DFT results

Crystal; Functional; Remark; W monovacancy formation energy [eV]; W self-interstitial formation energy [eV]
volume diffusion of tungsten in its own lattice; DFT (r2SCAN); this method missed its lab check; 3.56; 11.02